Simulation summary

Formula; Space group; System; Method; Result
NiPt₂Ti; P4/mmm; in the unit cell of ZrPt₂Ni; SCAN; net magnetization 0.00 Bohr magnetons per atom
Pt₃K₂Te₄; Fmmm; -; r²SCAN; cell volume per atom 30.8 A^3/atom
GdScO2; R-3m; at 8 GPa; LDA+U+SOC; net magnetization 1.74 Bohr magnetons per atom
filled beta-cristobalite-type TaCsN₂; -; -; r²SCAN; formation energy -1.12 eV/atom